formula, space group, case, theory, remark, result
rutile-type CaCl2, -, at 3 GPa, DFT-PBEsol, -, electron effective mass m* 0.85 mₑ
Pb3Hg3Sb2WO14, No. 150, -, PBEsol+U, -, hole effective mass (harmonic mean over directions) 1.564 mₑ
ReWMo2S8, P-6m2, -, GFN1-xTB (tight binding), doubtful: it relaxed to a cell whose proportions differ from the given one's by over 8%, frequency of the lowest Γ-point optical mode (negative values denote imaginary frequencies) 11.79 cm-1
ordered Si0.5Ge0.5, No. 186, under biaxial strain of -4.5% in the (0001) plane, DFT (LDA), -, volume per atom 19.1 Å3/atom